With GGA-PBEsol, we obtain for tetragonal Ru2USi2 (space group I4/mmm) a PBEsol energy gap between non-f states at the valency found in the Hubbard-I limit of 0.0 eV. With GGA-PBEsol, we obtain for orthorhombic Hg5Sm3 (space group Cmcm) a PBEsol energy gap between non-f states at the valency found in the Hubbard-I limit of 0.0 eV. With GGA-PBEsol, we obtain for PbFCl-type europium oxychloride a PBEsol energy gap between non-f states at the valency found in the Hubbard-I limit of 4.6 eV. Calculations on orthorhombic Al2IrEu (space group Cmcm) with GGA-PBEsol yield a PBEsol energy gap between non-f states at the valency found in the Hubbard-I limit of 0.0 eV. With GGA-PBEsol, we obtain for tetragonal Os2USi2 (space group I4/mmm) a PBEsol energy gap between non-f states at the valency found in the Hubbard-I limit of 0.0 eV. With GGA-PBEsol, we obtain for cubic perovskite EuLiH3 a PBEsol energy gap between non-f states at the valency found in the Hubbard-I limit of 1.0 eV. With GGA-PBEsol, we obtain for orthorhombic Al2NiYb (space group Cmcm) a PBEsol energy gap between non-f states at the valency found in the Hubbard-I limit of 0.0 eV. Calculations on orthorhombic Co2U3Si7 (space group Cmmm) with GGA-PBEsol yield a PBEsol energy gap between non-f states at the valency found in the Hubbard-I limit of 0.0 eV.